Simulation summary

With DFT-r2SCAN, we obtain for Mn diffusion in bulk Cu (remark: this method missed its lab check) an activation energy including any defect formation of 1.89 eV. Calculations on a freestanding (001) thin film (t = 1.07 nm) of orthorhombic titanium disilicide (TiSi₂) (Fddd, #70) (5-atomic-layer slab with an ordered overlayer of 5.1 F atoms per nm² adsorbed on its upper surface, axes chosen so that a < b < c) with RPBE on rescaled r²SCAN geometries yield a density of states at the Fermi level (per atom of the conductor) of 0.343 states/(eV atom). With B2GP-PLYP-D3(BJ)//ωB97X-D3(BJ), we obtain for the gas-phase dissociative ionization e⁻ + SiCl3(OSiMe3) → SiCl3⁺ + OSiMe3 + 2 e⁻ (remark: not checked against measurements) a thermochemical threshold energy at 0 K of 13.77 eV. With DFT-PBEsol, we obtain for the band of the N-H stretch of hydrogen-bonded NH3 bonded to Ga (the 2nd highest in wavenumber of 3 such; 3 modes per cell) on GaN(0001) with Ga on-top site coverages θ(NH₂) = 0.75 and θ(NH₃) = 0.25 (1.0 nm² supercell) (remark: the slab has an unscreened polarization field) a mean length of the stretching bonds of 1.053 Å. With LAK ΔSCF on r²SCAN geometries, we obtain for a Zn atom (neighbours O at 1.91, 1.98, 2.01 and 2.09 Å; nearest metal Zn at 3.11 Å; 2.3 Å from the defect) at an O vacancy (charge +2; the missing O was bonded to 2 In and 1 Zn; nearest metals In at 2.0 Å, In at 2.1 Å, Zn at 2.3 Å, Ga at 3.1 Å and Zn at 3.2 Å) in amorphous InGaZnO4 of low density (5.24 g/cm³) (remark: not checked against measurements; a learned potential made the glass; includes a lasting rearrangement of the glass; without the cell's charged background, about 0.2 eV higher per unit of positive charge) a core-level Zn 2p binding-energy shift (relative to its element's mean in the defect-free film) of 0.11 eV. Calculations on a N atom occupying an O lattice site in β-gallium oxide (C2/m, #12) (O site type: 4 × Ga at mean 2.01 Å, spin polarization 1 μB at q = 0 and 0 μB at q = -1, metastable minimum used for q = 0) with DFT-HSE06 (remark: such barriers missed their lab check, and real ones can be far lower) yield a classical capture barrier from the configuration-coordinate curves (electron capture at charge 0) of 0.14 eV and a Marcus capture barrier (electron capture at charge 0) of 0.23 eV. With B2GP-PLYP-D3(BJ)//ωB97X-D3(BJ), we obtain for gaseous In(CF3)2 (name: bis(trifluoromethyl)indium) (remark: not checked against measurements) a vertical ionization energy of 8.75 eV, an adiabatic ionization energy of 7.62 eV, a vertical electron affinity of 2.33 eV, an adiabatic electron affinity of 2.97 eV and an anion vertical detachment energy of 3.49 eV. Calculations on HCl on the hydroxylated (001) facet of monoclinic-phase ZrO₂ bearing 7.5 bridging OH nm⁻² (coverage 0.93 per nm², reacted: split into Cl (on Zr) and H (on O), 1 Cl-H bond opened) with ωB97M-V//r²SCAN+rVV10 (remark: not checked against measurements; other products may be lower) yield a reactive adsorption energy from the gas (negative if exothermic) of -1.57 eV. Calculations on CH₂CHCH₂(a) → CH₂CHCH(a) + H(a) on CoAl(110)-Al/Co with harmonic transition-state theory on optB88-vdW//rev-vdW-DF2 (remark: the same calculation in rev-vdW-DF2 missed its lab check on barriers) yield a log10 of the forward rate constant in s⁻¹ (200 °C) of 7.0, a log10 of the forward rate constant in s⁻¹ (300 °C) of 8.0, a log10 of the forward rate constant in s⁻¹ (400 °C) of 8.7 and a log10 of the backward rate constant in s⁻¹ (300 °C, per site at unit coverages) of 7.0. With r²SCAN+rVV10//rev-vdW-DF2, we obtain for a (101̄0) slab of hexagonal niobium disilicide (NbSi₂) (P6₄22, #181) (outer planes as cut: Si2/Si/Nb2/Si at depths of 0.0/0.7/1.4/2.2 Å) (remark: not checked against measurements) a work function of 4.5 eV. Experiment gives NbSi2 (P6222) a work function of 4.34 eV. Calculations on an ordered monolayer of the amine C12H27N (R-NH2 → RNH2*, R = dodecyl) on bare α-Al2O3(0001) (3.41 molecules per nm², 2 per cell) with rev-vdW-DF2 (remark: this kind of calculation missed its lab check) yield a monolayer thickness (from the uncoated surface's top atom to the molecules', not counting H) of 10.7 Å. Calculations on the gas-phase dissociative electron attachment e⁻ + AsPhCl2 → AsCl2 + Ph⁻ with ωB97M-V//ωB97X-D3(BJ) (remark: not checked against measurements) yield a thermochemical threshold energy at 0 K of 1.97 eV.